Computed values

At the HSE06 level, hexagonal Ti₄GaC₂O (P6̄m2) shows a lowest optical phonon at the zone centre (negative if imaginary) of 106.5 cm⁻¹.